DFT results

Calculations on RuH2(PF3)2* dissociation into RuH2(PF3)* and PF3* on the Al/Ru-terminated RuAl(110) surface with harmonic transition-state theory on RPBE//rev-vdW-DF2 (remark: a bond is so stretched that an adsorbate may be little more than its pieces; a ligand is bound by another atom than usual) yield a log10 of the forward rate constant in s⁻¹ (200 °C) of 12.9, a log10 of the forward rate constant in s⁻¹ (300 °C) of 12.9 and a log10 of the forward rate constant in s⁻¹ (400 °C) of 12.9.
Calculations on an ordered monolayer of the sulfonic acid C6H6O3S (R-SO3H → RSO3* + ½ H2, R = phenyl) on pristine Co(0001) (4.76 × 10¹⁴ molecules/cm², 2 per cell) with BEEF-vdW on rev-vdW-DF2 geometries (remark: not checked against measurements) yield a reaction energy per molecule (from the uncoated surface and the gas, negative if favourable) of -1.06 eV and a work function of the uncoated surface of 5.14 eV.
With r2SCAN molecular dynamics, we obtain for the recoil ejection of HCl from the surface of α-quartz SiO2(0001) with a geminal-silanol density of 9.7 nm⁻², plus 4.2 HCl/nm² (outward-normal kick to the whole HCl, not covalently bound, H 0.93 Å below the topmost atom, 1.44 nm² surface cell at 0 K) (remark: not checked against measurements; may be off, as the trajectory didn't conserve energy well; the threshold for a recoil of one of its atoms alone could be quite different) a threshold recoil energy of 0.363 eV and a ratio of the threshold recoil energy to the frozen-atom removal energy of 1.09.
Calculations on a Ga atom (neighbours O at 1.80, 1.86 and 1.92 Å; H at 1.62 Å; nearest metal Zn at 2.89 Å; 1.6 Å from the defect) at an O vacancy holding two H (charge +2; as one H on metal and a hydroxyl; the missing O was bonded to 1 Ga and 3 Zn; nearest metals Ga at 1.6 Å, Zn at 2.1 Å, Zn at 2.1 Å, Zn at 2.6 Å and In at 3.4 Å) in amorphous In-Ga-Zn-O (In:Ga:Zn = 1:3:6) with LAK ΔSCF on r2SCAN geometries (remark: not checked against measurements; a learned potential made the glass; without the cell's charged background, about 0.2 eV higher per unit of positive charge) yield a core-level Ga 2p binding-energy shift (relative to its element's mean in the defect-free film) of 0.62 eV.
Calculations on the reaction N-SiH2(NEt2)* + NH2 → N-SiH(NH2)(NEt2)* + H (ligand's substitution by a radical; following N-H* + SiH2(NEt2)2 → N-SiH2(NEt2)* + HNEt2; the grafted Si is bonded to one NH of the surface) on β-Si3N4(0001) with 6.0 surface NH2 and 6.0 surface NH species per square nanometre (1.50 nm² surface cell) with r2SCAN+rVV10 yield a Si-N distance at the transition state (a bond that the reaction forms) of 2.23 Å, a Si-H distance at the transition state (a bond that the reaction breaks) of 1.56 Å and a lower bound on the transition state's imaginary frequency of 156 cm-1.
Calculations on the third transition state in the aqueous cleavage of the Si-Sb bond of SiH2(OH)-SbH2 (a cluster model of antimony-doped silicon) by F⁻ with NH4⁺ (3 further explicit waters, etchant at 1 mol/L, its parts already together, associative path; at this point: H transfer) with ωB97M-V/SMD//B3LYP-D4 yield an intrinsic atomic orbital charge on the central Si of 1.43 e and an intrinsic atomic orbital charge on the leaving Sb of -0.24 e.
Calculations on F at the bcc W Σ5 (210)[001] symmetric tilt GB (0.90 nm² per solute atom) with PBEsol (remark: only its sign in r2SCAN was checked against measurements) yield a Rice-Wang change in the work of separation per solute atom (negative if embrittling) (solute at its most stable site on either fracture surface) of -3.88 eV.
Calculations on Al on Hf's site next to Zr on Hf's site in monoclinic HfO2 (space group P21/c) (charge 0, spin 1/2, about C1 symmetry, nucleus: O with 1 Al at 2.12 Å and 2 Hf at 2.29 Å, with the most spin) with HSE06 (remark: a lower, rearranged state exists) yield an isotropic ¹⁷O hyperfine coupling a of -49.8 MHz, an axial ¹⁷O hyperfine coupling b (A∥ = a + 2b) of -128 MHz, a quadrupole coupling eQVzz/h of ¹⁷O of -14.4 MHz, a field-gradient asymmetry η of 0.24, a net spin on the atom (in its Voronoi cell) of 0.878 electrons and a net s spin on the atom (in its PAW sphere) of 0.013 electrons.
With r2SCAN+rVV10, we obtain for the band of the antisymmetric deformation of CH3 bonded to three Ru (6 modes per cell) at the reacting site after the step AlMe2* → AlMe* + Me* (earlier: AlMe3 monomer dissociates at its bond to Me) on bare Ru(0001) surface (cell area 1.0 nm²) (remark: such values missed their lab check in r2SCAN+rVV10; one Me had left the Al atom beforehand, which the equation doesn't show; the product may have lower forms) a harmonic wavenumber (intensity-weighted mean) of 1320 cm-1 and a harmonic wavenumber with D in place of H of 958 cm-1.
Calculations on positive (interstitial-type) Frank partial with an V interstitial in Si (space group Fd-3m) (Burgers vector 1/3⟨111⟩, line along ⟨110⟩, fault plane (111), core structure: 5/7 ring, with every atom fourfold, one defect per 15.4 Å of line) with r2SCAN (remark: this method missed its lab check) yield a binding energy to the dislocation (positive if they attract, Fermi level at mid-gap, charge 0 at the core and +1 in the bulk) of 0.61 eV, a binding energy to the dislocation (positive if they attract, charge +2) of 0.31 eV, a binding energy to the dislocation (positive if they attract, charge +1) of 0.47 eV and a binding energy to the dislocation (positive if they attract, charge 0) of 0.79 eV.
With HSE06, we obtain for oxygen at an interstitial site near the junction of monoclinic-phase HfO2(001) and amorphous SiO2 (2.3 Å into the monoclinic HfO2 from interface 2, bonded to 3 Hf at charge 0, bonded to 3 Hf at charge -2) (remark: one site in one model; a metastable level; the defect moves or rebonds away from this site; this method missed its lab check) a transition level above valence band of monoclinic HfO2 (0/-1) of 2.31 eV, a transition level below conduction band of monoclinic HfO2 (0/-1) of 3.37 eV, a transition level above valence band of amorphous SiO2 (0/-1) of 2.91 eV and a transition level below conduction band of amorphous SiO2 (0/-1) of 4.57 eV.
Calculations on gaseous Ni(thd)2(C7H18N2) (C7H18N2 has SMILES CN(C)CCCN(C)C) (from the P21/c crystal, 4 f.u. per primitive cell, disorder replaced by an ordered model) with r2SCAN on an unrelaxed geometry taken from a crystal yield an energy of the S = 0 state relative to the S = 1 state of 174 kJ/mol.